First-principles data

| Crystal | Symmetry | Case | Method | Result |
|---|---|---|---|---|
| eta-phase (Nb3Ni2Si) | - | (210) surface plane, no spin | r2SCAN | surface energy 2.68 J/m2 |
| RbBaTaO4 | P4/nmm | - | r2SCAN | density 6.80 g/cm³; energy above competing phases 1 meV/atom; cohesive energy 6.11 eV/atom |